Calculated properties

DFT-HSE06 run on α-aluminium oxide, interstitial Ru atom (Ru(i)), in the most stable geometry along its diffusion pathway (remark: not checked against measurements) finished: lowest principal value of the elastic dipole tensor for q = +2, E_F = E_VBM (positive = expansive) = 16.2 eV, middle of the three eigenvalues of the elastic dipole P, charge state q = +2, Fermi level pinned at the VBM, P > 0 for expansion = 16.2 eV, P_max(q = +2, E_F = E_VBM), largest eigenvalue of the elastic dipole tensor (positive = expansion) = 40.4 eV